formula & system & method & remark & solution energy (taking up hexagonal La2O3 and H2O and giving off monoclinic ZrO2) [eV per La] \\
\hline
a free-standing (-111) film of 6 cation layers cut from monoclinic (P21/c) ZrO2 & with 2 H2O taken up on each face, doped with 1 La for Zr and 1 interstitial H per 44 Å² cell, dopants in the second cation layer & PBEsol on r2SCAN+rVV10 geometries & not checked against measurements & 0.529 \\